Calculated properties

1. Pt4Cu3Al3 in P3m1, (11-20) surface, 6.2 Å film: r²SCAN work function 4.76 eV
2. MgZnGe2P4 in #82: HSE energy of formation -0.31 eV/atom
3. Mg5Cu4Zn(1 0 1) in #123, 9.2 Å film: HSE density of states within about 0.2 eV of the Fermi level 0.290 states/eV per atom
4. Ti3Hf2C2N3 in #44, neutral hafnium-on-titanium antisite defect (HfTi) (site 1 of 3), 50-atom cell: rev-vdW-DF2 density of states within about 0.4 eV of the Fermi level 0.337 states/eV per atom